First-principles data

free-standing ZrO2 slab (parent phase: polar orthorhombic Pca21, orientation: (011), cation layers: 10), polar axis ∥ c, adsorbate-free by r²SCAN+rVV10 (remark: not checked against measurements; it may have no barrier to the lower form; only metastable) -> interlayer separation Δz between cation planes 7 and 8 (plane 1 at the positive polar surface) 1.682 angstrom, interlayer separation Δz between cation planes 8 and 9 (plane 1 at the positive polar surface) 2.003 angstrom, interlayer separation Δz between cation planes 9 and 10 (plane 1 at the positive polar surface) 1.487 angstrom
10-cation-layer free-standing (0001) slab of hexagonal wurtzite ZnO (P63mc), 2×2 slab, 1 × (O²⁻ adsorbed on the +P side, O²⁻ vacancy on the −P side) per 36 Å² by r²SCAN+rVV10 (remark: not checked against measurements; the relaxation didn't fully converge) -> interlayer separation Δz between cation planes 7 and 8 (plane 1 at the positive polar surface) 2.608 angstrom, interlayer separation Δz between cation planes 8 and 9 (plane 1 at the positive polar surface) 2.606 angstrom, interlayer separation Δz between cation planes 9 and 10 (plane 1 at the positive polar surface) 2.604 angstrom